1. metathesis reaction HfF4 + SiCl4 → HfClF3 + SiCl3F in the gas phase: PBE0-D3(BJ)//ωB97X-D3(BJ) (remark: not checked against measurements; part of the path wasn't followed, so the barrier may be higher) enthalpy change from the separated reactants to the singlet activated complex at 298 K 48.1 kJ/mol
2. gas-phase formation of W(NH2)4Cl2 and HCl from W(NH2)3Cl3 and NH3 by protonolysis: PBE0-D3(BJ)//ωB97X-D3(BJ) (remark: the same calculation in ωB97M-V missed its lab check on activation energies) TS enthalpy at 298 K relative to separated reactants (singlet pathway, step 2 of 2) 29.1 kJ/mol
3. the gas-phase ligand exchange MoO2I2 + Al(N(CH3)2)3 → MoO2(N(CH3)2)I + Al(N(CH3)2)2I: r2SCAN-D4//ωB97X-D3(BJ) (remark: not checked against measurements) TS enthalpy at 298 K relative to separated reactants (singlet pathway, step 2 of 2) -91.7 kJ/mol
4. metathesis reaction Co(CH2CHCH2)(CO)3 + Al(C2H5)3 → Co(C2H5)(CO)3 + Al(CH2CHCH2)(C2H5)2 in the gas phase: PW6B95-D3(BJ)//ωB97X-D3(BJ) (remark: not checked against measurements; a lower saddle may exist) TS enthalpy at 298 K relative to separated reactants (singlet pathway, step 2 of 2) 41.0 kJ/mol
5. gas-phase ligand-exchange reaction Pt(acac)2 + BCl3 → Pt(acac)Cl + BCl2OC(CH3)(CHC(CH3)(O)), acac: acetylacetonate: PW6B95-D3(BJ)//ωB97X-D3(BJ) (remark: not checked against measurements) TS enthalpy at 298 K relative to separated reactants (singlet pathway, step 1 of 2) 30.0 kJ/mol
6. the gas-phase ligand exchange Rh(CH2CHCH2)(CO)2 + GeH4 → RhH(CO)2 + GeH3CH2CHCH2: PW6B95-D3(BJ)//ωB97X-D3(BJ) (remark: not checked against measurements) TS enthalpy at 298 K relative to separated reactants (singlet pathway, step 1 of 2) 16.3 kJ/mol
7. the gas-phase oxidative addition Ru(CH2CHCH2)2 + SiH2Cl2 → Ru(CH2CHCH2)2(SiH2Cl)Cl: PBE0-D3(BJ)//ωB97X-D3(BJ) (remark: the same calculation in ωB97M-V missed its lab check on activation energies) TS enthalpy at 298 K relative to separated reactants (singlet pathway, step 2 of 2) -57.3 kJ/mol
8. gas-phase ligand exchange MoCp2Cl2 + AlH3 → MoHCpCl2 + AlH2Cp: r2SCAN-D4//ωB97X-D3(BJ) (remark: not checked against measurements; a lower saddle may exist) enthalpy of the transition state at 298 K relative to the separated reactants for step 1 of 2 on the triplet pathway -11.9 kJ/mol